Calculated properties

[LAK on r2SCAN geometries] InGaZnO4 (R3m) with Sb on 25% of the Zn sites (3.1×10²¹ cm⁻³), crystal with Ga and Zn in separate layers, periodic array of neutral dopants, at the undoped r2SCAN lattice, site symmetry 1, no spin-orbit coupling (remark: not checked against measurements; the host is distorted throughout the cell; another form is close in energy, and other methods may prefer it; the valence band edge is ill-defined): energy shift upon doping of the lowest component of the split valence band maximum = -0.905 eV, spectral weight of the lowest VBM-derived level = 8 %, ΔE on doping of the 2nd-lowest split VBM level = -0.491 eV, spectral weight carried by the second-lowest component of the split valence band maximum = 13 %, doping-induced shift of the third-lowest level into which the valence band edge splits = -0.126 eV, spectral weight of the third-lowest level into which the valence band edge splits = 13 %
[r2SCAN+rVV10] adsorbate-free Ir (111) facet, C atom (bonded to 3 H and N) of intact adsorbed HNEtMe, θ = 0.98 nm⁻²: smallest bonded C–H distance = 1.09 Å, longest C–H bond = 1.10 Å, d(C–N) = 1.48 Å, height along the surface normal, measured from the adsorbate-free slab's topmost heavy atom = 3.0 Å
[HSE06 ΔSCF on r2SCAN geometries] amorphous In2O3, In atom (with a share of the trapped electrons; neighbours O at 2.14, 2.17, 2.19, 2.21 and 2.32 Å; nearest metal In at 3.00 Å; 2.94 Å from the defect) at interstitial H (charge -1; as a hydroxyl; nearest metals In at 2.3 Å, In at 2.6 Å, In at 2.7 Å, In at 2.9 Å and In at 3.0 Å) (remark: not checked against measurements; a learned potential made the glass; metals trap two of the electrons, and in HSE06 such forms are almost never as stable as charge +1; includes a lasting rearrangement of the glass; without the cell's charged background, about 0.2 eV higher per unit of positive charge): In 3d binding energy relative to the average for indium in the defect-free film = 0.02 eV
[r2SCAN on r2SCAN+rVV10 geometries] a-Al3O3N, reaction Al-O + H2 → Al-H + H-O of one molecule with one Al-O bond, a single 1.76 Å bond taken as typical, Al under attack has 2 Al–O and 2 Al–N bonds, leaving O bridges 3 Al with angles of 93° and 137° to the attacked bond (remark: barely checked against measurements; a learned potential made the glass; other bonds change too; probably about 0.2 eV too low, to judge by coupled cluster on molecules; the search is unsure in glasses with a metal; the attacked bond doesn't fully break): barrier height ΔE‡ relative to the infinitely separated molecule and glass = 2.42 eV, energy barrier relative to the most stable pre-reaction complex at the bond = 1.71 eV
[r2SCAN molecular dynamics] Si0.5Ge0.5(100)-(2×1), with one H on each dimer atom, then modified (H replaced by F: 4.9 per nm²), recoil ejection of SiF2 from the surface, kick along the outward normal to the group SiF2 as a whole, which has 2 Si-Si bonds to the surface and whose Si lies 3.01 Å below the highest atom, 1.22 nm² cell at 0 K, one trajectory after a recoil of 5.502 eV: normal kinetic energy of SiF2 at 488.8 fs = 0.10 eV, normal kinetic energy of SiF2 at 572.8 fs = 0.14 eV, normal kinetic energy of SiF2 at 652.3 fs = 0.13 eV
[optB88-vdW//rev-vdW-DF2] the reaction CH2CHCH* → CHCHCH* + H* on Rh(100) (remark: the same calculation in rev-vdW-DF2 missed its lab check): energy barrier for the surface reaction from the adsorbed initial state = 0.30 eV
[r2SCAN + harmonic transition-state theory] TiAl3 (I4/mmm), P migration by the interstitial mechanism, on the way P takes a site of Al and pushes that atom out, in the slowest direction, within the (001) plane (remark: not checked against measurements; most of the impurity would be trapped at vacancies, so a measured diffusivity would be lower): base-10 logarithm of the diffusivity D (m²/s) at 100 °C = -26.1, base-10 logarithm of the diffusivity D (m²/s) at 400 °C = -16.9, base-10 logarithm of the diffusivity D (m²/s) at 800 °C = -12.7, diffusion E_a (local Arrhenius slope, 400 °C) = 1.52 eV, log₁₀[D₀/(m² s⁻¹)] at 400 °C = -5.6
[r2SCAN+rVV10] shorted FeCAP made of (001)-oriented Pca21 HfO2 and Mo(110) electrodes, 8 cation planes thick, bcc Mo strained to fit the film, abrupt single-domain model, polarization counted from cubic fluorite, with 1/2 O added and 1/2 H added for each outermost cation at its top interface, polarized away from the top interface (remark: not checked against measurements): out-of-plane zero-field polarization of the structure at the film center, relative to cubic fluorite = 57.1 μC/cm², electric displacement at the centre of the film = 58.1 μC/cm², mid-film strain along the film normal, referenced to bulk with identical in-plane lattice constants = -0.2 %, average out-of-plane polar cation–anion displacement in the bulk = 0.29 Å
[PBEsol on rescaled r2SCAN geometries] CoSi2 (Fm-3m), F trapped at a vacancy of Co, F next to 2 Si, including the vacancy's formation, F taken from HF with release of H2, removed Co referred to the pure element (remark: not checked against measurements): dissolution energy neglecting zero-point vibrations = 3.36 eV, ZPE-corrected solution energy (ZPE from r2SCAN) = 3.29 eV
[HSE06//r2SCAN+rVV10] Ge(110), with one H on each top Ge atom, after adsorbing 0.7 HCl per nm², reaction HCl(g) → HCl(surface, split or whole), 1.36 nm² cell (remark: r2SCAN+rVV10 missed its lab check on metals; a rebuilt layer, which a real surface needn't reach): coverage-averaged reaction energy, 0 → this coverage = 0.08 eV
[CCSD(T)//ωB97X-D3(BJ)] the gas-phase protolysis ZrF3I + HI → ZrF2I2 + HF (remark: the same calculation in ωB97M-V missed its lab check on activation energies; the saddle lies below the separated products; its basis overbinds saddles with such heavy atoms, so the barrier is probably too low): H(TS) − H(separated reactants) at 298 K on the singlet (S = 0) surface = 30.9 kJ mol⁻¹
[r2SCAN+rVV10 on rev-vdW-DF2 geometries] clean alpha-Al2O3 (1-102), ordered monolayer of the phosphonic acid C18H39O3P (R-PO(OH)2 → RPO3H* + H*, R = octadecyl, H* on a surface anion) (remark: this kind of calculation missed its lab check; at one density or more, protons moved, so the layer isn't quite the equation's product): packing density with the lower energy per molecule (2.74 vs. 4.11) = 4.11 molecules/nm²